Computed values

Formula & Symmetry & Case & Theory & Remark & Result \\
\hline
C$_3$NS$_3$Sc$_8$ & R-3m, #166 & Y$_{Sc}$ (6-fold site), 1 in 16 & r2SCAN+SOC & - & average DOS within approximately ±0.4 eV of the Fermi level 0.304 states/eV per atom \\
In$_3$NiSi$_2$Y$_3$ & P31m, #157 & neutral Y$_{In}$, 27-atom cell & r2SCAN+SOC & - & average DOS within approximately ±0.4 eV of the Fermi level 0.460 states/eV per atom \\
AuCu$_2$Zn & P4/mmm, #123 & neutral Cu$_{Zn}$, 32-atom cell & MS-B86bl & - & average DOS within approximately ±0.4 eV of the Fermi level 0.300 states/eV per atom \\
Bi$_2$NiO$_8$Pt & P2/m, #10 & Sb$_{Bi}$, 1 in 4 & HSE06 & - & average DOS within approximately ±0.4 eV of the Fermi level 0.008 states/eV per atom; total spin moment m$_s$ of the cell 4 μB; maximum site-projected spin moment 1.729 μB \\
CoFe$_6$Ge & P4/mmm, #123 & neutral Vac$_{Fe}$ (site 1 of 3), 32-atom cell & PBEsol & - & average DOS within approximately ±0.4 eV of the Fermi level 0.871 states/eV per atom; spin polarization near the Fermi level -29.33 %; total spin moment m$_s$ of the cell 58.27 μB; maximum site-projected spin moment 2.421 μB \\
Sr3Pd8Au & C2/m & neutral Sr vacancy (20-fold site), 36-atom cell & PBEsol & - & average DOS within approximately ±0.4 eV of the Fermi level 0.682 states/eV per atom \\
Ca6PdSb2 & P-62m & - & PBEsol & - & average DOS within approximately ±0.4 eV of the Fermi level 0.593 states/eV per atom; G$_{VRH}$ 21.53 GPa; Young's modulus (Voigt–Reuss–Hill average) 54.72 GPa; stiffness matrix element C11 68.91 GPa; stiffness matrix element C12 26.39 GPa; stiffness matrix element C13 26.24 GPa \\
GdPd$_2$Si$_3$ & P6/mmm, #191 & - & PBEsol+SOC & - & average DOS within approximately ±0.4 eV of the Fermi level 0.610 states/eV per atom; maximum site-projected spin moment 6.677 μB; max. abs. orbital moment on a single atom 0.128 μB \\
AgAu$_3$Cu$_{12}$Zn$_{11}$ & Fmm2, #42 & - & BEEF-vdW & doubtful & average DOS within approximately ±0.4 eV of the Fermi level 0.293 states/eV per atom \\
Ba$_5$Ca$_4$Sr$_4$ & P-1, #2 & neutral Ba$_{i}$, 26-atom cell & r2SCAN+D4 & doubtful: the cells may differ in a second way, such as a distortion that only some of them made, so their differences needn't come from the stated change & average DOS within approximately ±0.4 eV of the Fermi level 1.343 states/eV per atom \\
Ga$_3$Ge$_2$PtSr$_3$ & P31m, #157 & neutral Vac$_{Ge}$, 27-atom cell & r2SCAN+rVV10 & - & average DOS within approximately ±0.4 eV of the Fermi level 0.347 states/eV per atom \\
BHf$_5$N$_4$ & I4/m, #87 & - & PBEsol & - & average DOS within approximately ±0.4 eV of the Fermi level 0.249 states/eV per atom \\
Hf2Pt9Pd & P4/mmm & - & r²SCAN & doubtful & average DOS within approximately ±0.4 eV of the Fermi level 0.790 states/eV per atom \\
CoO$_2$Pd delafossite & - & - & r2SCAN+rVV10 & - & average DOS within approximately ±0.4 eV of the Fermi level 0.167 states/eV per atom \\
CrPd$_6$Zn & Pmmm, #47 & Au$_{Zn}$, 1 in 4 & r²SCAN & - & average DOS within approximately ±0.4 eV of the Fermi level 0.960 states/eV per atom; total spin moment m$_s$ of the cell 0.005 μB; maximum site-projected spin moment 3.434 μB \\
Fe$_2$Pd$_8$Pt & C2/m, #12 & - & PBEsol & - & average DOS within approximately ±0.4 eV of the Fermi level 0.999 states/eV per atom; spin polarization near the Fermi level -26.09 %; maximum site-projected spin moment 3.200 μB \\
Ga5As3Te3 & Pmm2 & Ge substituting for Ga (next to 3 As and 1 Te), 1 in 15 & r²SCAN & - & average DOS within approximately ±0.4 eV of the Fermi level 0.122 states/eV per atom \\
Co$_3$Mo$_4$ & P6/mmm, #191 & - & LDA & - & average DOS within approximately ±0.4 eV of the Fermi level 1.068 states/eV per atom; G$_{VRH}$ 131.5 GPa; Young's modulus (Voigt–Reuss–Hill average) 345.6 GPa; stiffness matrix element C11 487.7 GPa; stiffness matrix element C12 266.1 GPa; stiffness matrix element C13 161.8 GPa \\
N$_3$Ti$_2$Zr & I4/mmm, #139 & neutral Vac$_{N}$ (next to 2 Ti and 4 Zr), 30-atom cell & LDA & - & average DOS within approximately ±0.4 eV of the Fermi level 0.428 states/eV per atom \\
CCr$_2$Ga MAX phase & - & Re$_{Cr}$, 1 in 16 & PBEsol & - & average DOS within approximately ±0.4 eV of the Fermi level 0.894 states/eV per atom; spin polarization near the Fermi level 0.46 %; total spin moment m$_s$ of the cell 0.197 μB; maximum site-projected spin moment 0.252 μB \\
CNSi$_2$Ti$_4$ & P-3m1, #164 & neutral N$_{C}$, 32-atom cell & r²SCAN & - & average DOS within approximately ±0.4 eV of the Fermi level 0.396 states/eV per atom \\
Ca$_2$HfSb$_4$Zr & P2/m, #10 & As$_{Sb}$ (next to 3 Ca, 1 Hf and 2 Zr), 1 in 16 & r2SCAN+SOC & - & average DOS within approximately ±0.4 eV of the Fermi level 0.215 states/eV per atom \\
Al$_2$CuIr & Cmme, #67 & - & optB88-vdW & - & average DOS within approximately ±0.4 eV of the Fermi level 0.085 states/eV per atom \\
Zr2ZnN & R-3m & Ti substituting for Zr, 1 in 14 & HSE06 & - & average DOS within approximately ±0.4 eV of the Fermi level 0.350 states/eV per atom \\
Sc$_4$Y & C2/m, #12 & neutral Y$_{Sc}$, 30-atom cell & LDA & - & average DOS within approximately ±0.4 eV of the Fermi level 1.828 states/eV per atom \\
AgMg$_5$Rh & P4/mmm, #123 & - & HSE06 & - & average DOS within approximately ±0.4 eV of the Fermi level 0.340 states/eV per atom \\
GaRu$_2$Y$_5$ & Fmmm, #69 & Cd$_{Ga}$, 1 in 4 & r²SCAN & - & average DOS within approximately ±0.4 eV of the Fermi level 0.702 states/eV per atom \\
orthorhombic TaIr & #51 & Bi atom occupying an Ir lattice site (site 2 of 2), 1 in 12 & HSE12 & - & average DOS within approximately ±0.4 eV of the Fermi level 0.530 states/eV per atom \\
GaGeMn & P4/nmm, #129 & Fe$_{Mn}$, 1 in 8 & r²SCAN & - & average DOS within approximately ±0.4 eV of the Fermi level 0.407 states/eV per atom; spin polarization near the Fermi level -16.25 %; total spin moment m$_s$ of the cell 24.64 μB; maximum site-projected spin moment 3.404 μB \\
A15 V3Pd & Pm-3n & As substituting for V, 1 in 24 & HSE06 & - & average DOS within approximately ±0.4 eV of the Fermi level 0.792 states/eV per atom \\
Sn$_2$Te$_3$ & R-3m, #166 & P$_{Te}$ (3-fold site), 1 in 21 & LDA & doubtful & average DOS within approximately ±0.4 eV of the Fermi level 0.463 states/eV per atom \\
GaPb$_7$Sn & P312, #149 & - & HSE06 & - & average DOS within approximately ±0.4 eV of the Fermi level 0.406 states/eV per atom \\